DFT results

C2H2 on α-cristobalite SiO2(101) with 4.9 single silanols per nm² (coverage 0.61 per nm², reacted: C2H3O (with OH from the surface, on Si)) was studied in RPBE-D3//r2SCAN+rVV10 (remark: the same calculation in r2SCAN+rVV10 missed its lab check; other products may be lower), where its energy change on reactive adsorption of the gas-phase molecule (negative if exothermic) equals -0.68 eV.
ordinary oxygen site in the vicinity of the interface of amorphous HfO2 on amorphous In3GaZn2O8 (1.2 Å into the amorphous HfO2 from interface 2, total charge +1, reaction: O-H → H on another O, sought towards the channel's middle) was studied in HISS + transition-state theory with a kT/h prefactor (remark: one path at one site in one model; not checked against measurements), where its lg(kf/s⁻¹), ZPE-corrected, at 125 °C equals 10.1 and its lg(kf/s⁻¹), ZPE-corrected, at 400 °C equals 11.5.
Within RPBE + transition-state theory with r2SCAN vibrations, Ni2Si [Pnma] (0.2 at.% excess Ni) (remark: the same calculation in r2SCAN missed its lab check on diffusion in compounds; a lower path may exist) is found to have an Ea of Ni net-transport diffusivity (not tracer) at 300 °C, ∥ c of 2.03 eV, a log₁₀ of the c-axis Ni diffusivity for net mass transport (not the tracer diffusivity) in cm²/s at 100 °C of -28.6, a log₁₀ of the c-axis Ni diffusivity for net mass transport (not the tracer diffusivity) in cm²/s at 300 °C of -19.0 and a log₁₀ of the c-axis Ni diffusivity for net mass transport (not the tracer diffusivity) in cm²/s at 400 °C of -16.3.
Within rev-vdW-DF2, cyclo[C(CH)CHCHCHCH]* + O* → cyclo[C(C)CHCHCHCH]* + OH* on Rh(211) (remark: this method missed its lab check) is found to have an energy barrier measured from the isolated adsorbed reactants of 0.80 eV.
Within LAK on r2SCAN geometries, an O atom (bonded to 2 In and 2 Zn at 1.98 to 2.12 Å) in amorphous In-Ga-Zn oxide (In:Ga:Zn = 2:1:2) (defect-free, quenched sample 2) (remark: such values missed their lab check; a learned potential made the glass) is found to have a ¹⁷O quadrupolar coupling constant C_Q of 3.04 MHz.
the gas-phase dissociation HfFCl → HfCl + F was studied in B2GP-PLYP-D3(BJ)//ωB97X-D3(BJ) (remark: not checked against measurements; spin-contaminated), where its 0 K bond dissociation energy equals 6.85 eV.
Within rev-vdW-DF2, the band of the scissor of NH2 bonded to Si (5 modes per cell) at the reacting site before the step N-H* + Hf(NEtMe)4 → N-Hf(NEtMe)3* + HNEtMe on β-Si3N4(0001) with 6.0 NH2 and 6.0 NH per nm² (1.5 nm² cell) (remark: not checked against measurements) is found to have an IR intensity per cell with the field normal to the surface of 140 km/mol.
gaseous La(OMe)2 (name: dimethoxolanthanum) was studied in ωB97M-V//ωB97X-D3(BJ), where its proportion of La 6s character in the vertically ionised molecular orbital equals 70 %, its proportion of La 5d character in the vertically ionised molecular orbital equals 20 %, its proportion of the orbital vacated on vertical ionisation lying outside the occupied shells of the free atoms equals 10 % and its root-mean-square (RMS) radius of the orbital from which the electron is removed in vertical ionization equals 2.4 angstrom.
O interstitial defect in amorphous In2O3 (at a site where it relaxes in charge state 0 to a peroxide ion, with O–In bonds of 2.22, 2.28 and 2.34 Å on one O and 2.15 and 2.51 Å on the other) was studied in HSE (remark: a learned potential made the glass; not checked against measurements, and a related check on crystals missed; the RPA puts such levels lower in energy; one site in one model), where its (0/2-) transition level below the conduction band equals 0.41 eV.
Within HSE, H interstitial defect in the vicinity of the orthorhombic Hf0.5Zr0.5O2(100)/a-SiO2 interface (depth of 2.8 Å in amorphous SiO2 from interface 2, 1 O neighbor(s) in charge state +1, 1 Si and 1 Zr neighbor(s) in charge state -1) (remark: one site in one model; a metastable level; its depth differs with its charge; this method missed its lab check; includes rebonding) is found to have a vertical level above valence band of orthorhombic Hf0.5Zr0.5O2 (charge -1 to 0) of 0.08 eV, an E_rel (q: -1 → 0, after the vertical transition) of 2.26 eV and a configuration coordinate displacement ΔQ for the 0/-1 transition of 4.9 amu^½ Å.
A free-standing 0.95 nm thick (100) film of Mo [Im-3m] (6 atomic layers, 300 K, current along [001]) was studied in PBEsol on rescaled r2SCAN geometries (remark: not checked against measurements), where its width-normalised Sharvin conductance GSh/W equals 11.9 G₀/nm, its area-normalized ballistic conductance equals 0.984 ×10¹⁵ S/m², its ballistic conductance per area normalized to the bulk value equals 0.750 and its relative conductivity σ/σ_bulk (constant-τ approximation, same τ for both) equals 0.409.
Within DD-RSH-CAM, the Li_{Zn} defect in zinc-blende ZnSe (remark: a further charge may be stable; this method missed its lab check) is found to have an upper limit of the stable charge-state range of 1 e and a minimum stable charge state of -1 e.